{"compound": "monoclinic NaGaCr2O8", "space_group": "C2/m, no. 12", "method": "DFT (r2SCAN)", "high-frequency dielectric constant ε_∞": 3.56, "ionic dielectric constant": 4.47, "index of refraction": 1.89, "double refraction": 0.163, "sub-bandgap reflectance": 0.094, "optical polarizability [Å³ per formula unit]": 17.3}
{"compound": "orthorhombic HgCd3O4", "space_group": "Pmn2_1, no. 31", "method": "DFT (r2SCAN)", "remark": "may be too low, without LO-TO splitting", "upper limit of the phonon spectrum [cm⁻¹]": 486}
{"compound": "cubic TiCoBi", "space_group": "F-43m, no. 216", "method": "HSE06 with spin–orbit coupling", "intrinsic carrier density at 600 K [per cm³]": 7e+15, "intrinsic carrier density at 900 K [per cm³]": 4.7e+17}
{"compound": "rhombohedral CaMg3(CO3)4", "space_group": "R32, no. 155", "system": "n-type conduction", "method": "r2SCAN with spin–orbit coupling", "S (600 K, doping 1e+18 cm⁻³) [μV/K]": -724, "S (600 K, doping 1e+19 cm⁻³) [μV/K]": -526, "S (600 K, doping 1e+20 cm⁻³) [μV/K]": -331, "S (600 K, doping 1e+21 cm⁻³) [μV/K]": -159}